First-principles data

Task: estimate the r2SCAN result for VSiP in C2/m, #12.
Answer: number of electrons in occupied 3d states per V atom 4.3, vanadium 3d band centre (filled states only, Fermi level at zero) -2.51 eV, number of electrons in occupied 3p states per Si atom 2.8, silicon 3p band centre (filled states only, Fermi level at zero) -5.28 eV, number of electrons in occupied 3p states per P atom 3.4 and phosphorus 3p band centre (filled states only, Fermi level at zero) -5.40 eV

Task: estimate the r2SCAN result for Sr2Mg4Pt3 in P-62m.
Answer: N(E_F) including spin-orbit coupling 0.34 per eV per atom

Q: What does r2SCAN shifted to the HSE06 gap give for Na2CoAgH6 in P-3m1, #164?
A: The refractive index perpendicular to the c axis at 589 nm is 1.89 and the refractive index along the c axis at 589 nm is 2.30.

Task: estimate the r2SCAN result for Ta2O5 in P2/m, #10.
Answer: first-neighbor distance r(Ta–O) 1.87 angstrom